Computed values

- one adsorbed Ge atom on an Al(100) substrate: r²SCAN+rVV10 nearest-neighbor Al distance at the saddle point of the minimum-barrier hop 2.49 Å, vertical distance above the clean surface's outermost atom at the saddle of the minimum-barrier hop 1.91 Å, absolute value of the Hirshfeld-projected spin moment on the adatom, easiest-hop TS 0.00 μ_B